At the DFT (PBEsol) level, orthorhombic Al<sub>4</sub>ZnAg<sub>2</sub>Pd [Amm2, No. 38] shows a longest center-to-vertex distance in the Ag coordination polyhedron of 2.996 Å. At the DFT (PBE) level, orthorhombic Sn<sub>4</sub>Ag<sub>6</sub>CdLi<sub>5</sub> [Fmm2, No. 42] (-1% [001] uniaxial strain) shows a longest center-to-vertex distance in the Ag coordination polyhedron of 3.096 Å and an avg. transverse strain ε<sub>T</sub> of 0.332 %.